{"compound": "Ba₂HIO", "system": "(100)-cut slab, ~12 Å thick, indexed on the ordered crystal's axes, outermost Ba replaced by Pb", "method": "GGA-PBEsol", "thickness between the outermost atoms [Å]": 9.620, "nearest-neighbour separation between a substitutional atom and the host film [Å]": 2.228}
{"compound": "I₂NbSe₂", "system": "neutral niobium vacancy defect in a sheet, 30-atom simulation cell", "method": "r²SCAN", "thickness between the outermost atoms [Å]": 4.489, "mean outward NN displacement Δr around the defect [Å]": 0.066, "maximum host-atom displacement [Å]": 0.509}
{"compound": "PtSe₄Te", "system": "lithium-on-platinum substitution in a sheet, dopant: Li, 12.5%", "method": "r²SCAN", "thickness between the outermost atoms [Å]": 3.751, "mean dopant–neighbour distance over the 6 closest atoms [Å]": 2.769, "change in the in-plane area per atom [%]": 0.033}
{"compound": "AsP", "system": "germanium-on-arsenic substitution in a sheet, dopant: Ge, 12.5%", "method": "r²SCAN", "thickness between the outermost atoms [Å]": 1.516, "mean dopant–neighbour distance over the 3 closest atoms [Å]": 2.385, "change in the in-plane area per atom [%]": 1.580}
{"compound": "ZrTeHI", "space_group": "R3m", "system": "sheet, 1 layer", "method": "r2SCAN+D3(BJ)", "thickness between the outermost atoms [Å]": 4.029, "cell length a [Å]": 3.768}
{"compound": "monoclinic Al₃B₅N₅P₃", "space_group": "Cm", "system": "isolated sheet, 2-layer stack", "method": "r2SCAN+D3(BJ)", "remark": "doubtful: the cell may not be fully relaxed", "thickness between the outermost atoms [Å]": 19.82, "avg. interlayer spacing [Å]": 11.42}
{"compound": "CoITe", "system": "neutral cobalt vacancy defect in a sheet, 36-atom simulation cell", "method": "GGA-PBEsol", "thickness between the outermost atoms [Å]": 3.195, "mean outward NN displacement Δr around the defect [Å]": 0.050, "maximum host-atom displacement [Å]": 0.503}
{"compound": "SeTe₂", "system": "neutral selenium on the tellurium site (3-fold site) in a sheet, 48-atom simulation cell", "method": "HSE06", "thickness between the outermost atoms [Å]": 3.460, "mean outward NN displacement Δr around the defect [Å]": -0.009, "maximum host-atom displacement [Å]": 0.068}
{"compound": "TiSbSe4", "system": "neutral Sb vacancy in a sheet, 36-atom cell", "method": "GGA-PBEsol", "thickness between the outermost atoms [Å]": 3.463, "mean outward NN displacement Δr around the defect [Å]": -0.008, "maximum host-atom displacement [Å]": 0.573}
{"compound": "In6TeS2Se3", "system": "Cl substituting for Se (site 1 of 3) in a sheet, 11.1% Cl", "method": "r²SCAN", "thickness between the outermost atoms [Å]": 5.637, "mean dopant–neighbour distance over the 3 closest atoms [Å]": 2.719, "change in the in-plane area per atom [%]": 0.905}
{"compound": "Hf2TiS6", "system": "neutral S vacancy in a sheet, 36-atom cell", "method": "r²SCAN", "thickness between the outermost atoms [Å]": 3.068, "mean outward NN displacement Δr around the defect [Å]": 0.397, "maximum host-atom displacement [Å]": 0.410}
{"compound": "HfSeH2", "space_group": "R-3m", "system": "sheet, 2 layers", "method": "HSE06+D3", "thickness between the outermost atoms [Å]": 16.25, "avg. interlayer spacing [Å]": 9.759}
{"compound": "BiSbSeTe₂", "system": "bromine-on-tellurium substitution (next to 3 Bi) in a sheet, dopant: Br, 7.14%", "method": "r²SCAN", "thickness between the outermost atoms [Å]": 7.065, "mean dopant–neighbour distance over the 3 closest atoms [Å]": 3.103, "change in the in-plane area per atom [%]": 1.915}
{"compound": "Nb₃ReSe₈", "system": "neutral selenium vacancy defect (site 3 of 4) in a sheet, 36-atom simulation cell", "method": "GGA-PBEsol", "thickness between the outermost atoms [Å]": 3.447, "mean outward NN displacement Δr around the defect [Å]": 0.162, "maximum host-atom displacement [Å]": 0.369}
{"compound": "ordered InTe₀.₁₂₅S₀.₂₅Se₀.₆₂₅", "system": "neutral indium vacancy defect (site 1 of 8) in a sheet, 32-atom simulation cell", "method": "r²SCAN", "thickness between the outermost atoms [Å]": 5.571, "mean outward NN displacement Δr around the defect [Å]": -0.612, "maximum host-atom displacement [Å]": 1.173}
{"compound": "Ti2MnTe6", "system": "neutral Mn-on-Te antisite (next to 2 Mn and 1 Ti) in a sheet, 27-atom cell", "method": "GGA-PBEsol", "thickness between the outermost atoms [Å]": 3.637, "mean outward NN displacement Δr around the defect [Å]": 0.284, "maximum host-atom displacement [Å]": 0.371}
{"compound": "Ni₅Se₂Si", "system": "neutral selenium vacancy defect in a sheet, 32-atom simulation cell", "method": "r²SCAN", "thickness between the outermost atoms [Å]": 6.326, "mean outward NN displacement Δr around the defect [Å]": -0.008, "maximum host-atom displacement [Å]": 0.039}
{"compound": "Pd2GeO6", "system": "neutral O vacancy (next to 2 Ge and 1 Pd) in a sheet, 27-atom cell", "method": "HSE06", "thickness between the outermost atoms [Å]": 2.104, "mean outward NN displacement Δr around the defect [Å]": 0.079, "maximum host-atom displacement [Å]": 0.274}
{"compound": "ordered BiSbSe₁.₅Te₁.₅", "system": "neutral bismuth on the tellurium site (3-fold site) in a sheet, 20-atom simulation cell", "method": "HSE06", "thickness between the outermost atoms [Å]": 7.921, "mean outward NN displacement Δr around the defect [Å]": -0.098, "maximum host-atom displacement [Å]": 0.391}
{"compound": "CaO4Cl2", "system": "neutral Cl vacancy in a sheet, 28-atom cell", "method": "r²SCAN", "thickness between the outermost atoms [Å]": 4.431, "mean outward NN displacement Δr around the defect [Å]": -0.378, "maximum host-atom displacement [Å]": 0.676}
{"compound": "GaRhSe₃", "system": "neutral rhodium vacancy defect in a sheet, 20-atom simulation cell", "method": "r²SCAN", "thickness between the outermost atoms [Å]": 7.043}
{"compound": "AgP₂S₆V", "system": "neutral phosphorus on the sulfur site (site 3 of 3) in a sheet, 20-atom simulation cell", "method": "GGA-PBEsol", "remark": "not the ground state", "thickness between the outermost atoms [Å]": 3.755, "mean outward NN displacement Δr around the defect [Å]": -0.022, "maximum host-atom displacement [Å]": 0.128}
{"compound": "NbO2I", "system": "Br substituting for I in a sheet, 12.5% Br", "method": "HSE06", "thickness between the outermost atoms [Å]": 7.331, "mean dopant–neighbour distance over the 3 closest atoms [Å]": 2.768, "change in the in-plane area per atom [%]": -0.388}
{"compound": "As₂SeTe₂", "system": "neutral tellurium on the selenium site in a sheet, 60-atom simulation cell", "method": "r²SCAN", "thickness between the outermost atoms [Å]": 6.696, "mean outward NN displacement Δr around the defect [Å]": 0.072, "maximum host-atom displacement [Å]": 0.093}